{"formula": "Ga2TeSe", "sg": "R3m", "case": "-1.5% biaxial strain in the (0001) plane", "xc": "PBE+D3(BJ)", "lowest optical phonon at the zone centre (negative if imaginary) [cm⁻¹]": 50.03}